Computed values

Formula, Symmetry, Case, Theory, Result
TiWAl, Fmm2, "(001) surface, 14.0 Å film", GGA-PBEsol, mean distance to the nearest neighbour 2.653 Å; distance between the film's outermost nuclei 12.10 Å; shortest distance between two atoms 2.497 Å
InAlPAs, R3m, "(11-20)-oriented surface, 4.0 Å film", LDA, mean distance to the nearest neighbour 2.371 Å; distance between the film's outermost nuclei 2.825 Å; shortest distance between two atoms 2.283 Å
FeB-type TiSi, Pnma, "(100)-oriented surface, 6.5 Å film", GGA-PBE, mean distance to the nearest neighbour 2.451 Å; distance between the film's outermost nuclei 4.857 Å; shortest distance between two atoms 2.385 Å
Ta2NiSe5, Cmcm, "sheet, 1 layer", PBE+D3(BJ), mean distance to the nearest neighbour 2.469 Å; height between the outermost atoms 4.407 Å; lattice constant a 3.449 Å; lattice constant b 15.56 Å
pyrite-type PdSe2, -, "(001)-oriented surface, 9.3 Å film", GGA-PBE, mean distance to the nearest neighbour 2.473 Å; distance between the film's outermost nuclei 7.883 Å; shortest distance between two atoms 2.401 Å
Rh, -, "(111)-oriented surface, 11.1 Å film", GGA-PBE, mean distance to the nearest neighbour 2.681 Å; distance between the film's outermost nuclei 8.758 Å; shortest distance between two atoms 2.675 Å
InAl4P3As2, Imm2, "(100)-oriented surface, 4.0 Å film", GGA-PBEsol, mean distance to the nearest neighbour 2.342 Å; distance between the film's outermost nuclei 2.611 Å; shortest distance between two atoms 2.289 Å
YSc4N5, C2/m, "(100)-oriented surface, 4.7 Å film", GGA-PBE, mean distance to the nearest neighbour 2.031 Å; distance between the film's outermost nuclei 3.264 Å; shortest distance between two atoms 1.988 Å